Computed values

Crystal  Symmetry  Case  Method  Remark  Result
Fe₃Si₄  #12  -  DFT-r2SCAN  -  shortest nearest-neighbor distance 2.337 Å
(110) La₃NOS₂ surface  #12  7.8 Å film  DFT-r2SCAN  -  ionization energy 3.94 eV
(101̄0) PtLa₂As₂ surface  #194  15.0 Å film  GAM  -  density of states within about 0.2 eV of the Fermi energy 0.335 states/eV per atom
Al₃Ti  -  (111) thin film, about 9 Å thick  DFT-PBEsol  -  cell parameter a 5.589 Å; mean nearest-neighbor separation 2.718 Å; separation of the outermost nuclei along the surface normal 7.213 Å
(101̄0) Pd₆Ca₂Ge₃ surface  #189  12.6 Å film  DFT-r2SCAN  -  mean nearest-neighbor separation 2.542 Å; slab thickness d between the centres of the outermost atoms 11.33 Å; shortest nearest-neighbor distance 2.420 Å
MgP₄  #14  point defect Sb_P (4-fold site), 1 in 32  DD-r2SCANH  -  theoretical largest energy gap near the Fermi level 1.145 eV; theoretical gap between the highest occupied and lowest unoccupied levels 1.145 eV
AlGaInN₃  #186  point defect Ti_In, 1 in 8  DFT-HSE06  doubtful: it includes the strain energy of another functional's geometry  substitutional energy -2.62 eV
Ga₂Cu₂ScY  #164  point defect Ti_Sc, 1 in 6  r2SCAN+SOC  -  density of states within about 0.4 eV of the Fermi energy 0.500 states/eV per atom
SrZnIn3  Fmm2  -  DFT-r2SCAN  -  theoretical band gap E_g 0.00 eV
AlZn₂NaSeS₃  #8  -  DFT (LDA)  -  electron band mass 0.20 m₀
ScRb₂CsF₆  #225  -  DFT-HSE06  -  formation energy -3.36 eV atom⁻¹
Sn₃Mg₂GeO₆  #8  -  r2SCANh  -  threshold energy for strong absorption (10 per micrometer) 3.186 eV; reflectivity at 589 nm 16.11 %; refractive index at 589 nm 2.341; extinction coefficient k at 589 nm 0.000; refractive index at 193 nm 1.683; extinction coefficient k at 193 nm 1.266